Calculated properties

HfN₃TiV (space group No. 156), +1.6% biaxial strain in the (0001) plane, other dimensions held; r2SCAN+SOC; electronic DOS in a window of about ±0.2 eV centered on the Fermi energy: 0.516 states/eV per atom; strain-induced change in total energy: 9.343 meV/atom; direction-averaged in-plane stress σ_ip (positive for tension): 9.005 GPa
As₄Cl₄Se₃Te (space group No. 1); rVV10; heat of formation: -0.45 eV per atom
ScSr₂ (space group No. 166); r²SCAN; heat of formation: 0.36 eV per atom
Cd₃STe₃Zn (space group No. 25), -1% uniaxial strain along [001]; HSE06; longest S bond length in the first coordination shell: 2.566 Å; average Poisson strain: 0.389 %
CuPd₃ (space group No. 25); EAM (force field); bulk modulus B: 176 GPa
CdHgMg₂Te₅Zn (space group No. 8); PBEsol; shear sound speed (polycrystalline): 1.619 km/s; Debye temperature (elastic): 169.5 K
Cu₄InY (space group No. 216); PBEsol; volume: 15.1 Å^3/atom
Pb₂SSe₂Sn (space group No. 107); HSE06; conduction-band effective mass: 0.31 mₑ